DFT results

| compound | symmetry | system | theory | magnetization M [μB per atom] |
|---|---|---|---|---|
| (100) Ni<sub>5</sub>Ge surface | Cmmm | film thickness 5.3 Å | r2SCAN | 0.3 |
| Co<sub>3</sub>Ir<sub>3</sub>Nb<sub>2</sub> | Amm2 | - | PBEsol | 0.0 |